PBE+U predicts that CaCuOS (space group Pmmm) has an average Fermi velocity of 5.534 10⁵ m/s.
PBEsol gives ScAl (space group Fd-3m, #227) an average Fermi velocity of 2.917 10⁵ m/s, an isotropically averaged Drude plasma energy of 4.207 eV and a directionally averaged resistivity–mean free path product of 9.527 10⁻¹⁶ Ω m².
LAK gives Heusler MnCo2Sb (space group Fm-3m) an average Fermi velocity of 8.705 10⁵ m/s and a largest atomic spin magnetic moment of 3.626 μB.
r²SCAN predicts that AgInSe2 (space group P3m1) (remark: doubtful) has an average Fermi velocity of 2.429 10⁵ m/s.
LDA gives B2 AlIr an average Fermi velocity of 4.739 10⁵ m/s.
LDA gives TaNbN2 (space group P4/mmm, #123) an average Fermi velocity of 8.675 10⁵ m/s.
PBEsol predicts that Ag3Zn (space group Pm-3m, #221) has an average Fermi velocity of 11.79 10⁵ m/s, a shear modulus (VRH average) of 33.86 GPa, a Hill Young's modulus EH of 92.60 GPa, a C11 of 139.2 GPa, a C12 of 104.9 GPa and a C44 of 53.18 GPa.
LDA gives zirconium mononitride (space group P63/mmc, #194) (+1.5% biaxial strain in the (0001) plane) (remark: doubtful) an average Fermi velocity of 4.764 10⁵ m/s.
r²SCAN gives niobium monophosphide (space group P63mc, #186) an average Fermi velocity of 2.620 10⁵ m/s.
PBE gives HfCrN2 (space group P-6m2) (on the lattice of HfTiN2) (remark: doubtful) an average Fermi velocity of 2.809 10⁵ m/s.
r²SCAN predicts that CuSnO2 (space group P4mm, #99) has an average Fermi velocity of 4.464 10⁵ m/s.
PBE gives silver aluminium telluride (space group P-3m1, #164) (+3% biaxial strain in the (0001) plane) an average Fermi velocity of 3.748 10⁵ m/s, an elastic strain energy of 10.18 meV per atom and an average of the two in-plane principal stresses (tension taken as positive) of 2.112 GPa.
PBE gives FeCoMnNi (space group Pmmm, #47) (on the lattice of FeCoPtNi) (remark: doubtful) an average Fermi velocity of 2.320 10⁵ m/s.
PBEsol gives GaAlNSb (space group P3m1, #156) (remark: doubtful) an average Fermi velocity of 7.885 10⁵ m/s.
PBEsol gives BiSi3 (space group Im-3m) (+1% biaxial strain in the (001) plane) (remark: doubtful) an average Fermi velocity of 8.891 10⁵ m/s.
PBE gives Na (space group P63/mmc) (remark: doubtful) an average Fermi velocity of 10.66 10⁵ m/s.